DFT results

- NiPtGe (No. 129), neutral Ni on the Ge site (Ni_{Ge}), 24 atoms per supercell: PBEsol density of states within about 0.4 eV of the Fermi level 0.547 states/eV per atom, spin polarisation near the Fermi level -24.91 %, net spin moment of the cell 1.521 μB, largest spin moment on one atom 0.713 μB
- AuZr4As (No. 124), Zr-site Ti (Ti_{Zr}), sublattice concentration 1/16: r2SCAN density of states within about 0.4 eV of the Fermi level 0.753 states/eV per atom
- Ga4PtRh (No. 123): HSE06 (remark: doubtful) density of states within about 0.4 eV of the Fermi level 0.396 states/eV per atom
- Sb3Se2 (R-3m), neutral Sb vacancy (3-fold site), 35-atom cell: r2SCAN+D3(BJ)+SOC density of states within about 0.4 eV of the Fermi level 0.401 states/eV per atom
- W2V2B3C (No. 8): vdW-DF-cx density of states within about 0.4 eV of the Fermi level 0.475 states/eV per atom
- Sc2MoGa5 (I4mm), neutral Mo-on-Ga antisite (10-fold site), 32-atom cell: PBEsol density of states within about 0.4 eV of the Fermi level 0.427 states/eV per atom
- ZnFeTi4 (No. 123), neutral Fe vacancy (V_{Fe}), 24 atoms per supercell: r2SCAN+rVV10 density of states within about 0.4 eV of the Fermi level 0.784 states/eV per atom
- AlGa2N2As (No. 156), As-site S (S_{As}) (next to 1 Al and 3 Ga), 25% S doping: LDA (remark: doubtful: the cells may differ in a second way, such as a distortion that only some of them made, so their differences needn't come from the stated change) density of states within about 0.4 eV of the Fermi level 0.150 states/eV per atom
- Rh2CaBa3O9 (No. 164), O-site C (C_{O}) (next to 1 Rh), sublattice concentration 1/18: r2SCAN+rVV10 density of states within about 0.4 eV of the Fermi level 0.270 states/eV per atom, spin polarisation near the Fermi level -79.47 %, net spin moment of the cell 5.999 μB, largest spin moment on one atom 1.030 μB
- cubic Laves phase Rh2Pu, neutral Rh vacancy (V_{Rh}), 24 atoms per supercell: r2SCAN density of states within about 0.4 eV of the Fermi level 1.640 states/eV per atom, spin polarisation near the Fermi level 72.55 %, net spin moment of the cell 38.86 μB, largest spin moment on one atom 5.195 μB
- beta-MoGe2 (I4/mmm), Cd substituting for Ge, 10% Cd: r2SCAN+SOC density of states within about 0.4 eV of the Fermi level 0.382 states/eV per atom
- ZnIr4La2Ge3 (No. 115), neutral Ge on the Ir site (Ge_{Ir}) (site 1 of 3), 30 atoms per supercell: r2SCAN+rVV10 density of states within about 0.4 eV of the Fermi level 0.533 states/eV per atom
- Ni5Pd3Ge4 (No. 6), Pd-site Cu (Cu_{Pd}) (site 1 of 3), sublattice concentration 1/6: HSEsol density of states within about 0.4 eV of the Fermi level 0.309 states/eV per atom
- Nb2HfTi2C5 (No. 160): HSE06 density of states within about 0.4 eV of the Fermi level 0.203 states/eV per atom
- AuCaBa2 (No. 160), neutral Ba vacancy (V_{Ba}) (12-fold site), 28 atoms per supercell: HISS density of states within about 0.4 eV of the Fermi level 0.928 states/eV per atom
- InZnTi4N2 (No. 187), N-site C (C_{N}), sublattice concentration 1/8: r2SCAN+D3(BJ)-ATM density of states within about 0.4 eV of the Fermi level 0.432 states/eV per atom
- Co5USi3 (No. 123), Co-site Ru (Ru_{Co}) (14-fold site), 5% Ru doping: PBEsol+SOC density of states within about 0.4 eV of the Fermi level 1.444 states/eV per atom, net spin moment of the cell 11.79 μB, largest spin moment on one atom 1.086 μB, largest orbital moment on one atom, in size 1.694 μB
- RhNb (No. 51), Nb-site Hf (Hf_{Nb}) (site 2 of 2), sublattice concentration 1/12: PBEsol density of states within about 0.4 eV of the Fermi level 0.882 states/eV per atom
- TaRh2Ga (P4/mmm), neutral Rh-on-Ta antisite, 32-atom cell: PBEsol density of states within about 0.4 eV of the Fermi level 0.496 states/eV per atom
- GaPd4La (No. 65): LDA density of states within about 0.4 eV of the Fermi level 0.356 states/eV per atom
- hexagonal FeMnP (No. 189), neutral P vacancy (V_{P}) (next to 3 Fe and 6 Mn), 27 atoms per supercell: rMS-RPBEl density of states within about 0.4 eV of the Fermi level 0.317 states/eV per atom, spin polarisation near the Fermi level -21.60 %, net spin moment of the cell 41.95 μB, largest spin moment on one atom 3.272 μB
- D024 Pd3Ti (No. 194), Ti-site Na (Na_{Ti}) (site 2 of 2), sublattice concentration 1/12: HISS density of states within about 0.4 eV of the Fermi level 0.136 states/eV per atom
- FeNb2S6, Se substituting for S (site 1 of 3) in a sheet, 1 in 18: vdW-DF-C09 density of states within about 0.4 eV of the Fermi level 0.419 states/eV per atom, spin polarisation near the Fermi level -57.50 %, net spin moment of the cell 6.351 μB, largest spin moment on one atom 2.194 μB
- δ-Ni2Al3 (No. 164): r2SCAN+rVV10 density of states within about 0.4 eV of the Fermi level 0.256 states/eV per atom